Simulation summary

## Mg8IrPd40Sb7 (I4/mmm, No. 139)
r²SCAN results
volume: 16.8 Å³/atom

## Bi2Fe2Al2O9 (Pbam)
HSE results
calculated band gap: 3.72 eV

## NaPb31Se32 (Pm-3m, No. 221)
r²SCAN+rVV10 results
volume: 28.7 Å³/atom

## Bi2MgS4 (R-3m, No. 166)
HSE06+D3 results
formation energy: -0.74 eV/atom

## CuTaO3(10-10) (R-3c, No. 167)
r²SCAN results
ionization energy: 4.84 eV

## SrNiGe3 (I4mm, No. 107)
r²SCAN results
density: 6.37 g/cm³
energy above competing phases: -14 meV/atom
cohesive energy: 4.08 eV/atom
states at Fermi level: 0.34 per eV per atom

## Ca2Pt9Ge3 (C2/c, No. 15)
r²SCAN results
shear modulus: 44 GPa
Young's modulus: 122 GPa

## Ta2N (P4_2/mnm, No. 136)
r²SCAN results
formation energy: -0.88 eV/atom
measured: Ta2N (phase not stated): formation enthalpy = -65 kcal/mol (298 K)

## ScInF6 (R-3)
HSE results
calculated band gap: 8.37 eV

## Fe2Pt (I41/amd)
r²SCAN results
largest atomic moment: 3.14 μB
magnetisation: 1.85 T
size of the spin polarisation at Fermi level: 60 %
lead of parallel spins over the best other order: 78 meV per magnetic atom

## BaSbO2Cl (Cmcm, No. 63)
r²SCAN+rVV10 results
net magnetic moment: 0.00 μB/atom

## Ni5Cu4(301) (I4/mmm, No. 139)
RPBE results
remark: on (301), next to Ni
barrier to splitting gaseous H2O in RPBE: 0.81 eV
transition-state energy for splitting H2O in RPBE: 0.81 eV